Simulation summary

- B1-phase ZnO with Li occupying 16.7% and Sc occupying 16.7% of cation sites, fully relaxed, single Zn32Li8Sc8O48 SQS: GGA-PBEsol (remark: the same calculation in r2SCAN+rVV10 missed its lab check) ΔE relative to wurtzite 3.8 meV per formula unit
- GaN with dual cation substitution by Li (8.33%) and Ta (8.33%) in the layered-hexagonal (h-BN-type) phase, layers held planar, fully relaxed, single Ga40Li4Ta4N48 SQS: DFT-LDA (remark: not checked against measurements) ΔE relative to wurtzite 254.3 meV per formula unit
- B1-phase AlN with Be occupying 4.17% and Zr occupying 4.17% of cation sites, fully relaxed, single Al44Be2Zr2N48 SQS: GGA-PBEsol (remark: the same calculation in r2SCAN+rVV10 missed its lab check) ΔE relative to wurtzite 211.6 meV per formula unit
- B1-phase GaN with Zn occupying 16.7% and Sn occupying 16.7% of cation sites, fully relaxed, single Ga32Zn8Sn8N48 SQS: DFT-LDA (remark: the same calculation in r2SCAN+rVV10 missed its lab check) ΔE relative to wurtzite 689.0 meV per formula unit
- rock salt ZnO with Ge on 4.17% of the cation sites and compensating vacancies on 4.17% of the cation sites, stress-free, one quasi-random Zn44Ge2O48 cell: r²SCAN (remark: the same calculation in r2SCAN+rVV10 missed its lab check) ΔE relative to wurtzite 141.1 meV per formula unit
- layered hexagonal (held flat) ZnO with In on 8.33% of the cation sites and compensating vacancies on 4.17% of the cation sites, stress-free, one quasi-random Zn42In4O48 cell: r2SCAN+rVV10 (remark: not checked against measurements) ΔE relative to wurtzite 65.4 meV per formula unit
- B1-phase AlN with Mg occupying 6.25% and Mo occupying 2.08% of cation sites, fully relaxed, single Al44Mg3MoN48 SQS: r²SCAN (remark: the same calculation in r2SCAN+rVV10 missed its lab check) ΔE relative to wurtzite 289.0 meV per formula unit
- layered hexagonal (held flat) ZnO with Se on 8.33% of the anion sites, stress-free, Zn48O44Se4 cell: GGA-PBEsol (remark: not checked against measurements) ΔE relative to wurtzite 175.4 meV per formula unit
- Cd-doped zinc-blende ZnS (16.7% of cations replaced), fully relaxed, single Zn40Cd8S48 SQS: GGA-PBEsol (remark: not checked against measurements) ΔE relative to wurtzite -4.5 meV per formula unit
- rock salt Zn0.67Mg0.33O with Ca on 4.17% of the cation sites, stress-free, one quasi-random Zn30Mg16Ca2O48 cell: HSE06 on r2SCAN+rVV10 geometries (remark: the same calculation in r2SCAN+rVV10 missed its lab check) ΔE relative to wurtzite 100.4 meV per formula unit
- zinc-blende-type ZnO alloyed with Li and B at cation fractions of 25% and 25%, respectively, fully relaxed, single Zn24Li12B12O48 SQS: r2SCAN+rVV10 (remark: not checked against measurements) ΔE relative to wurtzite 9.6 meV per formula unit
- B1-phase AlN with Mg occupying 25% and Hf occupying 25% of cation sites, fully relaxed, single Al24Mg12Hf12N48 SQS: r²SCAN (remark: the same calculation in r2SCAN+rVV10 missed its lab check) ΔE relative to wurtzite -59.3 meV per formula unit
- Cr-doped zinc-blende GaN (8.33% of cations replaced), fully relaxed, single Ga44Cr4N48 SQS: GGA-PBEsol (remark: not checked against measurements) ΔE relative to wurtzite -8.1 meV per formula unit
- rs-AlN with 25 cation% Dy, fully relaxed, single Al36Dy12N48 SQS: GGA-PBEsol (remark: the same calculation in r2SCAN+rVV10 missed its lab check) ΔE relative to wurtzite 282.2 meV per formula unit
- zinc-blende-type AlN alloyed with Ga and La at cation fractions of 4.17% and 4.17%, respectively, fully relaxed, single Al44Ga2La2N48 SQS: HSE06 on r2SCAN+rVV10 geometries (remark: not checked against measurements) ΔE relative to wurtzite 49.0 meV per formula unit
- planar-constrained layered-hexagonal AlN:As (As on 4.17% of anion sites), Al48N46As2 supercell, cell shape and volume relaxed to zero stress: HSE06 on r2SCAN+rVV10 geometries (remark: not checked against measurements) ΔE relative to wurtzite 288.0 meV per formula unit